{"formula": "O3-NaScO2", "case": "[0001], [1-100] shear strain component = +4.5%", "xc": "DD-RSH-CAM", "onset energy of strong light absorption (abs. coeff. 10/μm) [eV]": 8.363, "reflectance (589 nm) [%]": 7.281, "589 nm refractive index": 1.739, "k (589 nm)": 0.000, "193 nm refractive index": 1.960, "k (193 nm)": 0.000}